Computed values

1. BaPd2Ge (barium palladium germanide) (space group P6_3/mmc, no. 194): HSE06 hybrid DFT density of electronic states g(E) within roughly 0.4 eV on either side of the Fermi level 0.476 states/eV per atom
2. SrPdF4 (strontium palladium fluoride) (space group I4/mcm, no. 140): r2SCAN meta-GGA unit-cell edge length a 5.827 Å, cell length c 10.68 Å [measured: a = 5.793, c = 10.747 Å (KBrF4 type)]
3. Zr4AlC2Sb (space group P-6m2), (11-20) surface, 8.3 Å film: DFT (PBEsol) density of electronic states g(E) within roughly 0.2 eV on either side of the Fermi level 0.538 states/eV per atom
4. Ag8Al3 intermetallic (space group C2/m, no. 12), (100) facet, 8.8 Å film: DFT (PBEsol) density of electronic states g(E) within roughly 0.2 eV on either side of the Fermi level 0.347 states/eV per atom
5. GaIn7Se6S2 (space group Pm, no. 6), Cl replacing S (ClS) (site 2 of 2), 1 in 4: HSE06+D3(BJ) calculated max. energy gap near EF 1.053 eV, calculated HOMO-LUMO energy gap ΔEHL 0.000 eV
6. Mn3N (manganese nitride) (space group P-6m2, no. 187), (11-20) facet, 5.1 Å film: r2SCAN meta-GGA (remark: doubtful) mean NN distance 2.047 Å, slab thickness between the outermost nuclei 4.662 Å, minimum nearest-neighbour distance 1.899 Å
7. La3Pd2Sn4 intermetallic (space group C2/m, no. 12): HSE06 hybrid DFT density of electronic states g(E) within roughly 0.4 eV on either side of the Fermi level 0.427 states/eV per atom
8. Sr3Ti2RuO9 (strontium titanium ruthenium oxide) (space group Cmmm, no. 65): PBEsol+DMFT highest long-lived on-site d-electron moment in the paramagnetic (PM) phase 1.262 Bohr magnetons, largest instantaneous d-electron local moment 1.866 Bohr magnetons
9. KScTi2O6 (potassium scandium titanium oxide) (space group C2/c, no. 15), (001) facet, 8.8 Å film: DFT (PBEsol) electron affinity (EA) 2.60 eV
10. Rh2WO6 (rhodium tungsten oxide) (space group P4_2/mnm, no. 136), (001) facet, 4.5 Å film: r2SCAN meta-GGA surface energy 2.10 J m-2
11. CaCuO2 (space group P4/mmm), Sc substituting for Cu, 1 in 8: vdW-DF-C09 (remark: doubtful: it includes the strain energy of another functional's geometry) ΔE_sub -5.52 eV
12. YScIn2N4 (yttrium scandium indium nitride) (space group P2_1/m, no. 11): r2SCAN meta-GGA atomic volume 12.8 A^3/atom